Simulation summary

With r²SCAN, we obtain for the Si-vacancy pair (Si<sub>Ge</sub>–V<sub>Ge</sub>) in rutile GeO<sub>2</sub> (lowest formation energy configuration for each q) (remark: the supercell may bias an open shell's anisotropy; not checked against measurements) a lowest principal value of the elastic dipole (positive if it expands the crystal) (charge -2, Fermi level at the valence band top) of -8.0 eV, a middle principal value of the elastic dipole (positive if it expands the crystal) (charge -2, Fermi level at the valence band top) of 1.2 eV and a highest principal value of the elastic dipole (positive if it expands the crystal) (charge -2, Fermi level at the valence band top) of 4.5 eV.
With HSE06, we obtain for the Sb-F pair (Sb<sub>Si</sub>–F<sub>i</sub>) in c-Si (lowest formation energy configuration for each q) (remark: the pair may not be bound) a lowest principal value of the elastic dipole (positive if it expands the crystal) (charge +2, Fermi level at the valence band top) of 11.5 eV, a middle principal value of the elastic dipole (positive if it expands the crystal) (charge +2, Fermi level at the valence band top) of 11.6 eV and a highest principal value of the elastic dipole (positive if it expands the crystal) (charge +2, Fermi level at the valence band top) of 23.8 eV.
With r²SCAN, we obtain for P on O's site in bixbyite In2O3 in Ia-3 (in its lowest form at each charge) (remark: not checked against measurements) a lowest principal value of the elastic dipole (positive if it expands the crystal) (charge +1, Fermi level at the valence band top) of 8.7 eV, a middle principal value of the elastic dipole (positive if it expands the crystal) (charge +1, Fermi level at the valence band top) of 14.7 eV and a highest principal value of the elastic dipole (positive if it expands the crystal) (charge +1, Fermi level at the valence band top) of 27.5 eV.
With r²SCAN, we obtain for an Ag interstitial (Ag<sub>i</sub>) in hexagonal GaN (at the global minimum of its migration energy profile) (remark: a rival form or path lies close; not checked against measurements) a lowest principal value of the elastic dipole (positive if it expands the crystal) (charge +1, Fermi level at the valence band top) of 22.2 eV, a middle principal value of the elastic dipole (positive if it expands the crystal) (charge +1, Fermi level at the valence band top) of 23.7 eV and a highest principal value of the elastic dipole (positive if it expands the crystal) (charge +1, Fermi level at the valence band top) of 27.3 eV.